| formula | case | functional | remark | result |
|---|---|---|---|---|
| isolated neutral Co–Br atom pair | lowest-lying state found, unrestricted orbitals | scalar-relativistic LDA | unlike r2SCAN's | 2M_S at R = 1 Å 0.00 |
| hydroxylated alpha-Al2O3 (0001) surface with 15.3 bridging OH groups per square nanometre | reaction O-H* + Hf(OMe)4 → O-Hf(OMe)3* + MeOH (first ligand exchange), 1.37 nm² slab cell | RPBE//r2SCAN+rVV10 | not checked against measurements | adsorption energy of the reactant before it reacts (negative values mean binding) 0.29 eV; reaction energy with both reactants and products at infinite separation -0.14 eV; E(separated products, best site found) − E(separated reactants) -0.16 eV; energy of the adsorbed products relative to the separated reactants, before desorption -0.03 eV; desorption energy E_des (gaseous product) -0.11 eV |
| B at the coincidence interface of Ir(111) with two sheets of graphene | most stable site, one solute atom per 0.83 nm², matched at 13:16 surface cells, rotated by 13.9°, graphene strained by -0.5% and -0.5% | r2SCAN+rVV10 | an idealized interface, with no sites tried inside the graphene | nearest Ir neighbor distance of the B solute 2.01 Å; nearest C neighbor distance of the B solute 2.32 Å; Bader charge of the boron solute 0.50 e; atomic volume of the B solute (Voronoi) 13.3 Å³ |
| low-cristobalite SiO2(101) carrying 4.9 surface-bound OCH3 species per nm² | reaction SiMe3(NMe2) → SiMe3* + NMe2* (opening one of the surface's Si-O bonds; SiMe3(NMe2) = (dimethylamino)trimethylsilane), A = 1.63 nm², P = 10 Pa | transition-state theory on rev-vdW-DF2//r2SCAN+rVV10 | this method missed its lab check on sticking probabilities; a lower path may exist; a lower, reacted state exists; with estimated vibrations | log10 k_fwd (k_fwd in s⁻¹, adsorbed reactant) at 250 °C -22.9 |
| clean C54-TiSi2(001) surface | reaction Hf(NMe2)4 → C8H23HfN4* + H* (by C-H scission; Hf(NMe2)4 = tetrakis(dimethylamido)hafnium) at a full inhibitor layer of butylphosphonic acid (bound by BuPO3H2 → PC4H10O3* + H*; 3.8 per nm²), A = 1.57 nm², P = 10 Pa | transition-state theory on optB88-vdW//r2SCAN+rVV10 | not checked against measurements; an unconfirmed saddle; the slab has a lower form; with estimated vibrations | log10 k_fwd (k_fwd in s⁻¹, adsorbed reactant) at 250 °C -7.2 |
| amorphous In-Zn oxide (In:Zn = 1:1) | O atom (bonded to 4 Zn; 1.81 Å from the defect) at an O vacancy holding two H (charge +2; as one H on metal and a hydroxyl; the missing O was bonded to 3 In and 1 Zn; nearest metals Zn at 1.9 Å, In at 2.2 Å, In at 2.2 Å, In at 2.7 Å and Zn at 3.3 Å) | r2SCAN | not checked against measurements; a learned potential made the glass; the structure isn't a minimum in HSE06; without the cell's charged background, about 0.2 eV higher per unit of positive charge; with the core hole its sign may differ | initial-state ΔBE(O 1s) vs. the O mean in the defect-free film 0.33 eV; initial-state O 1s core-level binding energy shift relative to the same atom in the defect-free structure 0.57 eV |
| thiophene adsorbed on bare anatase TiO2(101) | coverage 0.86 per nm², intact | RPBE-D3//r2SCAN+rVV10 | not checked against measurements | electronic adsorption energy ΔE_ads, exothermic negative -0.57 eV |
| aqueous-phase reaction C2H4O2 = C2H3O2⁻ + H⁺ | ligand, in any protonation state: acetate | PBE0-D3(BJ)/SMD//B3LYP-D4 with no outer waters and a literature proton hydration energy | the same calculation in ωB97M-V/SMD missed its lab check; the method's mean absolute error on like measurements is 3.8 log units | ionisation constant pKa at 25 °C 8.9 |
| W(110) (clean surface) | reaction AlMe3 → C3H8Al* + H* (by C-H scission; AlMe3 = trimethylaluminium) at a full inhibitor layer of acetic acid (bound by AcOH → C2H3O2* + ½ H2; 7.4 per nm²), lateral cell area: 1.48 nm² | rev-vdW-DF2//r2SCAN+rVV10 | not checked against measurements; the inhibitors move aside, over an unknown barrier | transition-state energy relative to the separated reactants 2.67 eV; activation barrier from the adsorbed state 3.74 eV; inhibitor-induced shift in transition-state energy (inhibited minus uninhibited surface, each at its best site) 4.08 eV; reaction energy from the separated reactants to the adsorbed products 2.41 eV |
| Cu(111) (clean surface) | reaction Ta(NMe2)5 → Ta(NMe2)4* + NMe2* (Ta(NMe2)5 = pentakis(dimethylamido)tantalum), lateral cell area: 0.88 nm² | r2SCAN+rVV10 | crowded by its periodic images | atoms-in-molecules (AIM) charge of the reacting Cu atom at the transition state 0.08 e; atoms-in-molecules (AIM) charge of the reacting Ta atom at the transition state 2.44 e; atoms-in-molecules (AIM) charge of the reacting N atom at the transition state -1.14 e |
| an adlayer of Me-amd on Ni/Si-terminated NiSi(111) | 1.54 nm² cell, Me-amd: N,N'-dimethylacetamidinate | RPBE//rev-vdW-DF2 | not checked against measurements; the surface itself rearranges; a forced packing, past saturation | adlayer energy of formation normalized per adsorbate, 5.2 adsorbates per nm², reference gases CH4, NH3 and H2 7.23 eV |
| gas-phase reaction Al(Me-amd)(C2H5)2 → Al(Me-amd) + CH3CH2CH2CH3 | Me-amd: N,N'-dimethylacetamidinate | r2SCAN-D4//PBE0-D3(BJ) | not checked against measurements | molar reaction enthalpy at 298 K 164.2 kJ/mol |
| Ge transport along the Σ7 symmetric tilt grain boundary of fcc Au (boundary plane (321), tilt axis [-111]) | - | r2SCAN | this method missed its lab check; may depend on the cell's width | activation energy for migration of the Ge interstitial or interstitialcy along [-111] 0.44 eV; activation energy for migration of the Ge interstitial or interstitialcy along [1-45] 0.58 eV |
| substitutional Ge_(1−x)P_x (Fd-3m, x = 3.12%, [P] = 1.4×10²¹ cm⁻³) | neutral dopants in a periodic supercell, undoped r2SCAN lattice parameters, without SOC, CBM taken at L | r2SCAN | not checked against measurements | doped-to-undoped band velocity ratio at the Fermi surface, corrected for supercell band folding 0.98; band-unfolding weight on the Fermi surface 89 %; phosphorus admixture in the band at the Fermi energy 7.7 %; pre-doping band weight on the replaced atom at EF 3.1 % |
| SOCl2 adsorbate on the clean (0001) surface of ruthenium | coverage 0.99 per nm², reacted: split into SO (on Ru) and 2 × Cl (on Ru), 2 S-Cl bonds opened | rev-vdW-DF2 | the same calculation in r2SCAN+rVV10 missed its lab check | ΔE_ads, reactive, from the gas phase (exothermic < 0) -6.58 eV |
| the gas-phase dissociation Co(OH) → Co + OH | - | CCSD(T)//ωB97X-D3(BJ) | not checked against measurements | D_0 3.77 eV |
| organosilicate glass (SiCOH) with two methyl groups to three Si (modelled as Si27C18O45H54) | reaction Si-O + H2O → Si-OH + H-O of one molecule with one Si-O bond, at one 1.61 Å bond picked for a low transition state, with the attacked Si bonded to 4 O, and the leaving O to 2 Si at an angle of 133° to the bond, at the transition state | r2SCAN+rVV10 | the glass is a bond-switching model | net atomic charge on the attacked Si (Bader) 3.27 e; Bader charge q(O) of the leaving atom -1.55 e; QTAIM charge of the molecule's O atom -1.37 e; net Bader charge on the transferring H 0.67 e |
| B1 tantalum carbide | v_{Ta} defect | PBEsol | not checked against measurements | relaxation volume -2.8 Å³; slope of the defect formation energy versus biaxial strain in the (001) plane (tensile positive) 99 meV/%; slope of defect formation energy vs. axial tensile strain, uniaxial stress in the [100] direction 43 meV/% |
| free-standing (001) slab of polar orthorhombic (Pca21) HfO2 with 6 cation layers | polarization along the c axis, (1×2) surface cell, 1 O²⁻ added to the positive side and 1 removed from the negative side per 52 Å² | HSE06 on r2SCAN+rVV10 geometries | not checked against measurements; the k-mesh can miss a band edge | electron affinity E_vac − EC (bulk EC, surface with positive bound polarization charge) 2.25 eV; EA (bulk band edge, negative polar face) 2.74 eV |
| disordered RuO2/Ru(0001) with 3.8 OH nm⁻², a stand-in for ruthenium's native oxide | MoF6 adsorbed, A = 1.57 nm², P = 10 Pa | transition-state theory on rev-vdW-DF2//r2SCAN+rVV10 | not checked against measurements; a structure isn't fully relaxed; its electronic state is in doubt; one patch of a glass that a learned potential made; the reference surface relaxed to a lower form | lg θeq for molecular adsorption at 250 °C, with no reactions considered -2.8 |
| the gas-phase reaction SiCl(CH3)3 + SiF(OSiH3)3 → SiF(CH3)3 + SiCl(OSiH3)3 | second reactant: a molecular model of a fluoride; surface modeled: silica | PW6B95-D3(BJ)//ωB97X-D3(BJ) | not checked against measurements | H(TS) − H(separated reactants) at 298 K on the singlet (S = 0) surface 142.5 kJ/mol |
| gas-phase reaction AlMe2(NiPr2) → AlMe2(NHiPr) + propene | - | transition-state theory on ωB97M-V//PBE0-D3(BJ) | not checked against measurements | base-10 logarithm of the high-pressure limiting rate constant (in s⁻¹) at 200 °C -17.6; base-10 logarithm of the high-pressure limiting rate constant (in s⁻¹) at 300 °C -12.2; base-10 logarithm of the high-pressure limiting rate constant (in s⁻¹) at 400 °C -8.4 |
| isolated neutral Cr–I atom pair | pair energy minus the sum of the isolated-atom energies, lowest state found | scalar-relativistic ωB97M-V | not checked against measurements | interaction potential at an internuclear distance of 0.3 Å 8062.0 eV; interaction potential at an internuclear distance of 0.35 Å 5451.2 eV; interaction potential at an internuclear distance of 0.4 Å 3836.2 eV; interaction potential at an internuclear distance of 0.45 Å 2779.3 eV; interaction potential at an internuclear distance of 0.5 Å 2028.3 eV; interaction potential at an internuclear distance of 0.6 Å 1099.5 eV |
| NH-functionalized TiN(111) with all sites of the next N plane taken by NH | reaction N-H* + MoO2Cl2 → N-MoOCl2(OH)*, A = 0.93 nm², P = 10 Pa | transition-state theory on optB88-vdW//r2SCAN+rVV10 | r2SCAN+rVV10 missed its lab check on sticking probabilities | log10 of the back-reaction rate constant in s⁻¹ at 250 °C 4.6 |